PBEsol ΔSCF on r2SCAN+rVV10 geometries run on adsorbate-free Mo(110), surface Mo atom (bonded to 10 Mo, and to 2 C and Mg of the adsorbate; 0.2 Å above the adsorbate-free surface's top heavy atom; one of 2 alike) beside intact adsorbed MgCp2, adsorbed at an areal density of 0.89/nm² (remark: its lab check passed, but had no case like this; partly dissociated, with a bond stretched by over 18%) finished: Mo 3d5/2 binding energy (referenced to the Fermi level, calibrated to one measured line) = 227.77 eV, binding energy offset of the molybdenum 3d5/2 photoemission peak from the substrate's own peak = -0.13 eV
r2SCAN ΔSCF on r2SCAN+rVV10 geometries run on amorphous HfO2 with 6.7 OH per nm², Mo atom (bonded to 6 F, and to O of the surface) of intact adsorbed MoF6, coverage 0.84 per nm² (remark: its lab check passed, but had no case like this; one small patch, and a learned potential made the glass; partly dissociated, with a bond stretched by over 18%; its calibration, in a metal, may not carry over; a bond of the surface opens; less sure, as electrons probably drifted into a level that the hole pulls down; functionals disagree widely; less sure for a transition metal in a compound) finished: EB(Mo 3d5/2) (adsorbate-free surface E_vac = 0, calibrated to one experimental line) = 238.97 eV
HSE06 ΔSCF on r2SCAN+rVV10 geometries run on unpassivated germanium (100) in the p(2×2) tilted-dimer structure, Mo atom (in ClMoO2; bonded to 2 O and Cl, and to 2 Ge of the surface) of the adsorbed product of the step MoO2Cl2 → MoO2Cl* + Cl*, adsorbed at an areal density of 0.78/nm² (remark: its lab check passed, but had no case like this; its calibration, in a metal, may not carry over; the product may have lower forms; less sure, as electrons probably drifted into a level that the hole pulls down; less sure for a transition metal in a compound) finished: EB(Mo 3d5/2) (adsorbate-free surface E_vac = 0, calibrated to one experimental line) = 235.48 eV
PBEsol ΔSCF on r2SCAN+rVV10 geometries run on non-crystalline SiO₂ carrying 4.1 OH per nm² of surface, Mo atom (in C8H18MoN2; bonded to 2 N, and to 2 O of the surface) of the adsorbed product of the step O-H* + O-Mo(NtBu)2(NMe2)* → (O)2Mo(NtBu)2* + HNMe2 (earlier: Mo(NtBu)2(NMe2)2 binds at O-H and loses NMe2 as HNMe2), adsorbed at an areal density of 0.69/nm² (remark: its lab check passed, but had no case like this; one small patch, and a learned potential made the glass; the surface is metastable, as it has a lower form; its calibration, in a metal, may not carry over; the product may have lower forms; less sure for a transition metal in a compound) finished: EB(Mo 3d5/2) (adsorbate-free surface E_vac = 0, calibrated to one experimental line) = 236.42 eV
RPBE ΔSCF on r2SCAN+rVV10 geometries run on adsorbate-free Ir(111), Mo atom (bonded to 6 C, and to 2 Ir of the surface) of intact adsorbed Mo(CO)6, adsorbed at an areal density of 0.98/nm² (remark: its lab check passed, but had no case like this; its calibration, in a metal, may not carry over; at best metastable, as a reacted form is lower; less sure for a transition metal in a compound) finished: Mo 3d5/2 binding energy (referenced to the Fermi level, calibrated to one measured line) = 227.70 eV
PBEsol ΔSCF on r2SCAN+rVV10 geometries run on adsorbate-free Al(111), Mo atom (in MoO2; bonded to 2 O, and to 9 Al of the surface) of the adsorbed product of the step MoO2Cl* → MoO2* + Cl* (earlier: MoO2Cl2 dissociates at its bond to Cl), adsorbed at an areal density of 0.91/nm² (remark: its lab check passed, but had no case like this; its calibration, in a metal, may not carry over; the product may have lower forms; less sure for a transition metal in a compound) finished: Mo 3d5/2 binding energy (referenced to the Fermi level, calibrated to one measured line) = 227.34 eV
PBEsol ΔSCF on r2SCAN geometries run on Mo(110)–monoclinic HfO₂(010)–Mo(110) junction with O added at an areal density of 5.6 nm⁻², Mo atom (bonded to 3 O at 2.05 to 2.25 Å and 7 Mo at 2.60 to 3.19 Å; in the electrode's outer plane) in a stack (remark: atoms' shifts narrowly missed their lab check; one small model of the interface) finished: Mo 3d5/2 binding energy relative to the Fermi level, calibrated to one measured line = 228.59 eV, XPS binding-energy shift of Mo 3d referenced to the average line in the electrode's interior = 0.40 eV, initial-state component of the molybdenum 3d chemical shift from the mean peak position inside the electrode = 0.57 eV, final-state relaxation contribution to the Mo 3d binding-energy shift with respect to the average line inside the electrode = -0.17 eV
r2SCAN ΔSCF run on a-SiO₂ between two Mo(110) contacts (1.8 extra O/nm²), Mo atom (bonded to 1 Si at 2.38 Å and 10 Mo at 2.58 to 3.12 Å; in the electrode's outer plane) in a stack (remark: atoms' shifts narrowly missed their lab check; one small model of the interface; the stack has a lower, rebuilt form) finished: Mo 3d5/2 binding energy relative to the Fermi level, calibrated to one measured line = 227.70 eV, XPS binding-energy shift of Mo 3d referenced to the average line in the electrode's interior = -0.37 eV
RPBE ΔSCF on r2SCAN+rVV10 geometries run on bare Pnma-NiSi(010) (shortest cell edge along b), Mo atom (bonded to 5 Cl, and to 2 Si of the surface) of intact adsorbed MoCl5, adsorbed at an areal density of 0.89/nm² (remark: its lab check passed, but had no case like this; the thin slab distorts; the surface is metastable, as it has a lower form; partly dissociated, with a bond stretched by over 18%; its calibration, in a metal, may not carry over; at best metastable, as a reacted form is lower; about the mean of a spin-split line; less sure for a transition metal in a compound) finished: Mo 3d5/2 binding energy (referenced to the Fermi level, calibrated to one measured line) = 228.38 eV